Calculated properties

When the reaction O-H* + HfI4 → O-HfI3* + HI at a full inhibitor layer of trimethoxy(propyl)silane (bound by Si(nPr)(OMe)3 + H* → SiC5H13O2* + CH4O; 2.5 per nm²), less one molecule per cell, on amorphous HfO2 with 6.7 OH/nm² (A = 1.19 nm² per cell) is calculated with rev-vdW-DF2//r2SCAN+rVV10 (remark: not checked against measurements; one patch of a glass that a learned potential made), the reaction energy (from the separated reactants to the separated products) is -0.39 eV. We ran PW6B95-D3(BJ)//ωB97X-D3(BJ) on a reaction intermediate of TiF4 + AlH3 → TiHF3 + AlH2F (ligand exchange, gas phase) (singlet state, old and new bonds both present) (remark: not checked against measurements) and found that its enthalpy at 298 K relative to the separated reactants is -91.5 kJ/mol. When SrTiO3 (perovskite, 4 f.u.) with W-for-Ti substitution (×1) and Sr vacancy (×1) (most stable configuration found, fully relaxed, P1 symmetry, pseudocubic a ≤ b ≤ c, clamped single-domain values at 0 K) is calculated with r2SCAN+rVV10 with PBEsol's Born charges and ε∞ (remark: this method missed its lab check; the cell is polar, so this may be a frozen ferroelectric's response; omits the quantum motion that keeps real SrTiO3 non-polar), the lowest principal static permittivity is 62.9, the middle principal static permittivity is 119 and the highest principal static permittivity is 218. When a Zn atom (bonded to 5 O; 3.38 Å from the defect) at interstitial H (charge +1; as a hydroxyl; nearest metals Ga at 2.3 Å, Zn at 2.4 Å, Ga at 2.5 Å, Ga at 2.9 Å and In at 3.3 Å) in non-crystalline In–Ga–Zn oxide with [In]:[Ga]:[Zn] = 2:1:2 is calculated with HSE06 on r2SCAN geometries (remark: such values missed their lab check; a learned potential made the glass; includes a lasting rearrangement of the glass), the quadrupole coupling C_Q of ⁶⁷Zn is -19.7 MHz. When the N_O defect in a-In-Ga-Zn-O with a cation ratio of In:Ga:Zn = 2:1:3 (at an O site with original Zn–O bonds of 1.94 and 1.97 Å and In–O bonds of 2.12 and 2.27 Å) is calculated with r2SCAN meta-GGA (remark: a learned potential made the glass; not checked against measurements, and a related check on crystals missed; a single hole may be bound too weakly; one site in one model), the effective correlation energy U is 0.39 eV. We ran optB88-vdW//rev-vdW-DF2 on diamond cubic Si (Fd-3m) (remark: on a k-mesh that can miss the band edges) and found that its theoretical band gap is 0.72 eV. As measured, it has a band gap of 1.1 eV (crystalline). When the reaction Al* + 3 F* + 3 H2(g) → Al vacancy + AlH3(g) + 3 HF(g) at a top Al atom (originally bonded to 5 F) on 5-fold site of α-AlF3(01-12) (surface area of 1.92 nm² per cell) is calculated with r2SCAN+rVV10 (remark: this method missed its lab check on which materials etch), the overall reaction energy per atom removed is 11.04 eV. We ran r2SCAN meta-GGA on C at the Σ9 (221)[1-10] symmetric tilt grain boundary in fcc Ir (one solute atom per 0.89 nm²) (remark: only its sign was checked against measurements) and found that its Rice-Wang change in the work of separation per solute atom (negative if embrittling) (solute at its most stable site on either fracture surface) is -0.60 eV and its change in the work of separation per area (solute at its most stable site on either fracture surface) is -0.11 J/m².